First-principles data

Q: What does B3LYP-D4/C-PCM give for the aqueous hydrolysis intermediate for Ga-P bond scission in the GaP model cluster Ga(OH)₂(H₂O)-PH₂ by H2O (6 further explicit waters, in pure water, hydrolysis; at this point: with the bond whole and no new group other than water on the metal)?
A: The gallium–phosphorus separation along the bond to the leaving group is 2.731 Å.